compound & system & method & remark & oxygen K-edge photoabsorption onset (defined by σ reaching 0.25 Mb) [eV] & centre of gravity of the oxygen K-edge X-ray absorption spectrum over 528–548 eV [eV] & position of the 1st of 3 absorption peaks at the O K edge [eV] & O K-edge XAS peak position (peak 2 of 3) [eV] & energy of the 3rd of 3 absorption maxima at the oxygen K edge [eV] \\
\hline
amorphous InGaZnO4 of low density (5.24 g/cm³) & O atom (neighbours Zn at 2.01 Å (which has 4 O), Zn at 2.01 Å (4 O), In at 2.15 Å (6 O), In at 2.24 Å (6 O); 2.38 Å from the defect) at an O vacancy (charge +2; the missing O was bonded to 2 In and 1 Zn; nearest metals In at 2.0 Å, In at 2.1 Å, Zn at 2.3 Å, Ga at 3.1 Å and Zn at 3.2 Å), 1 eV broadening, energy scale calibrated to ZnO's measured peak & r2SCAN with a full core hole & such values missed their lab check; a learned potential made the glass; includes a lasting rearrangement of the glass & 531.84 & 538.23 & 533.7 & 537.5 & 540.6 \\